We ran PBE+D3(BJ) on MoWS2Se2 (R3m, #160) (1 GPa) and found that its volume change is -1.865 %.

When In2Te2S (R3m, #160) is calculated with rev-vdW-DF2, the enthalpy of formation is -0.42 eV/atom.

When half-Heusler yttrium platinum bismuth is calculated with r2SCAN meta-GGA, the atomic volume is 25.1 Å^3/atom.

We ran DFT (PBE) on Ni3Fe2 (P-3m1, #164) and found that its DOS within ~0.2 eV of EF is 1.143 states/eV per atom, its spin polarization near the Fermi level is -68.05 % and its largest single-site spin moment (m_max) is 2.548 μ_B.